Calculated properties

DFT-HSE06 gives orthorhombic GaAlS2Te (space group #25) (2 + 2 superlattice) a theoretical density of 3.692 g/cc, an average nearest-neighbor distance of 2.343 Å, a unit cell dimension a of 7.124 Å, a b-axis length of 7.126 Å, a c of 10.22 Å and an avg. distance from Ga to its 4 NNs of 2.388 Å. DFT-r2SCAN gives tetragonal W2RhAg intermetallic (space group #123) a theoretical density of 15.61 g/cc, an average nearest-neighbor distance of 2.721 Å, a unit cell dimension a of 3.849 Å, a c of 4.153 Å and an avg. distance from Rh to its 12 NNs of 2.795 Å. HSE06+D3 gives rhombohedral TiZrSe2H2Br2 (space group #160) (1 + 1 superlattice) a theoretical density of 5.298 g/cc, an average nearest-neighbor distance of 2.336 Å, a unit cell dimension a of 3.477 Å, a c of 41.20 Å, an avg. distance from Ti to its 3 NNs of 2.008 Å and an avg. distance from Zr to its 3 NNs of 2.009 Å. DFT-r2SCAN gives Mg2Zn2Cd2S4TeSe (space group Cm) (2 + 2 superlattice) a theoretical density of 4.168 g/cc, an average nearest-neighbor distance of 2.452 Å, a unit cell dimension a of 21.33 Å, a b-axis length of 4.103 Å, a c of 14.26 Å and a lattice parameter β (conventional cell) of 109.3 degrees. DFT-HSE06 predicts that monoclinic SnPb2MgSe2S2 (space group #8) (1 + 1 superlattice) has a theoretical density of 6.409 g/cc, an average nearest-neighbor distance of 2.785 Å, a unit cell dimension a of 13.79 Å, a b-axis length of 4.122 Å, a c of 7.229 Å and a lattice parameter β (conventional cell) of 100.5 degrees. DFT-PBEsol predicts that rhombohedral CsSnI3 (cesium tin iodide) (space group #160) (remark: doubtful: the k-mesh, or the interpolation on it, may be too coarse) has a theoretical density of 4.492 g/cc, an average nearest-neighbor distance of 3.257 Å, a unit cell dimension a of 8.683 Å, a c of 10.74 Å and an avg. distance from Sn to its 3 NNs of 3.043 Å. DFT-HSE06 gives rhombohedral RbCsBr2Cl4 (space group #166) (1 + 1 superlattice) a theoretical density of 3.194 g/cc, an average nearest-neighbor distance of 2.664 Å, a unit cell dimension a of 6.299 Å, a c of 23.60 Å, an avg. distance from Rb to its 8 NNs of 3.603 Å and an avg. distance from Cs to its 8 NNs of 3.647 Å. DFT-HSE06 gives ZnIn2GeAs2P2 (space group Fmm2) (1 + 1 superlattice) a theoretical density of 4.995 g/cc, an average nearest-neighbor distance of 2.436 Å, a unit cell dimension a of 8.153 Å, a b-axis length of 8.201 Å, a c of 11.52 Å and an avg. distance from As to its 4 NNs of 2.534 Å. DFT-r2SCAN predicts that Pd3AuIn (space group C2/c) has a theoretical density of 12.86 g/cc, an average nearest-neighbor distance of 2.792 Å, a unit cell dimension a of 4.808 Å, a b-axis length of 14.54 Å, a c of 4.815 Å and a lattice parameter β (conventional cell) of 104.5 degrees. DFT-r2SCAN gives orthorhombic Ag2Sb2TeSe (space group #26) (1 + 1 superlattice) a theoretical density of 5.885 g/cc, an average nearest-neighbor distance of 2.669 Å, a unit cell dimension a of 4.446 Å, a b-axis length of 6.435 Å, a c of 13.13 Å and an avg. distance from Te to its 4 NNs of 2.778 Å. DFT-r2SCAN predicts that orthorhombic Ag2CsIBrCl (space group #38) (1 + 1 superlattice) has a theoretical density of 4.503 g/cc, an average nearest-neighbor distance of 2.834 Å, a unit cell dimension a of 5.841 Å, a b-axis length of 10.77 Å, a c of 13.86 Å and an avg. distance from Cl to its 2 NNs of 2.565 Å. DFT-r2SCAN predicts that orthorhombic NbWC2 (niobium tungsten carbide) (space group #26) (2 + 2 superlattice) has a theoretical density of 11.35 g/cc, an average nearest-neighbor distance of 2.214 Å, a unit cell dimension a of 2.851 Å, a b-axis length of 5.986 Å, a c of 5.155 Å and an avg. distance from W to its 6 NNs of 2.208 Å. DFT-PBEsol predicts that tetragonal GaAlCo2Rh2Mn2 (space group #115) (2 + 2 superlattice) has a theoretical density of 8.950 g/cc, an average nearest-neighbor distance of 2.515 Å, a unit cell dimension a of 4.112 Å, a c of 11.64 Å, an avg. distance from Ga to its 8 NNs of 2.522 Å and an avg. distance from Al to its 8 NNs of 2.515 Å. DFT-r2SCAN gives orthorhombic LaAuAlGa2 intermetallic (space group #44) a theoretical density of 8.126 g/cc, an average nearest-neighbor distance of 2.683 Å, a unit cell dimension a of 4.324 Å, a b-axis length of 4.362 Å, a c of 10.88 Å and an avg. distance from Al to its 4 NNs of 2.614 Å. DFT-r2SCAN gives trigonal ordered GaSb0.5As0.5 (space group #156) (4 + 4 superlattice) a theoretical density of 5.412 g/cc, an average nearest-neighbor distance of 2.528 Å, a unit cell dimension a of 4.165 Å, a c of 27.46 Å, an avg. distance from As to its 4 NNs of 2.511 Å and an avg. distance from Sb to its 4 NNs of 2.609 Å. DFT-r2SCAN gives hexagonal Mo4AlRuN2 (molybdenum aluminum ruthenium nitride) (space group #187) (1 + 1 superlattice) a theoretical density of 8.886 g/cc, an average nearest-neighbor distance of 2.309 Å, a unit cell dimension a of 2.825 Å, a c of 14.60 Å, an avg. distance from Ru to its 12 NNs of 2.780 Å and an avg. distance from Al to its 12 NNs of 2.804 Å.